Simulation summary

Formula & Space group & Case & Method & Result \\
\hline
intermetallic AgCuAl4 & #166 & - & DFT (r2SCAN) & density of states N(E) averaged over approximately EF ± 0.2 eV 0.271 states/eV per atom; intraband plasma frequency ωp (isotropic average) 7.657 eV; in-plane Drude plasma frequency 7.765 eV; c-axis Drude plasma frequency 7.438 eV; ρ0λ averaged over transport directions 10.21 10⁻¹⁶ Ω m²; basal-plane ρλ 9.878 10⁻¹⁶ Ω m² \\
ilmenite-type CaO3Sn & - & (0001) biaxial strain, ε = -1% & DD-RSH-CAM & computed lowest direct band-gap energy E_dir 6.839 eV \\
chalcopyrite AlCuSe2 & - & +2.25% strain applied along the [110] axis & hybrid DFT (HSE06) & average lateral strain -0.655 % \\
lithium magnesium zinc arsenide Li2MgZnAs2 & #115 & - & rev-vdW-DF2 & mh* (harmonic average over directions) 0.184 m_e \\